Simulation summary

Within harmonic transition-state theory on RPBE//rev-vdW-DF2, the reaction Rh(C2H4)2(acac)* → Rh(C2H4)2* + acac* on Rh(211) precovered with 11.2 B per nm² (1.78 nm² cell, acac: acetylacetonate) (remark: may be too fast, as any rise to the separated fragments isn't counted) is found to have a log10 of the forward rate constant in s⁻¹ (200 °C) of 10.5, a log10 of the forward rate constant in s⁻¹ (300 °C) of 11.0, a log10 of the forward rate constant in s⁻¹ (400 °C) of 11.3 and a log10 of the reaction probability per collision from the gas (300 °C) of -10.4.